Calculations on monoclinic C₆H₄BBrO₂ (C2/c, No. 15) with HSE06+D3 yield a theoretical VBM–CBM gap of 4.8 eV.
With MS0, we obtain for orthorhombic Ag₂Al (Pmmn, No. 59) a theoretical VBM–CBM gap of 0.0 eV.
With rVV10, we obtain for triclinic C₁₄H₁₂CoN₂O₁₀ (P1̄, No. 2) (at 4 GPa) (remark: doubtful: it relaxed to a cell whose proportions differ from the given one's by over 8%) a theoretical VBM–CBM gap of 0.0 eV.
With HISS, we obtain for orthorhombic Sc₈C₄S₂TeSe (Imm2, No. 44) a theoretical VBM–CBM gap of 0.0 eV.
With rMS-RPBEl, we obtain for monoclinic C₂₀H₈S₂ (P2₁/c, No. 14) (at 6 GPa) a theoretical VBM–CBM gap of 2.0 eV.
With TPSS, we obtain for orthorhombic LiCuZnHfS₄ (P222, No. 16) (-2% uniaxial strain along [010]) a theoretical VBM–CBM gap of 1.4 eV.
With HSE06, we obtain for LiUFe4P4 (Cmmm) a theoretical VBM–CBM gap of 0.0 eV.
Calculations on Pb4Zn4S7Se (P3m1) with HSE06 (remark: doubtful: so small a gap may close between the k-points) yield a theoretical VBM–CBM gap of 0.0 eV.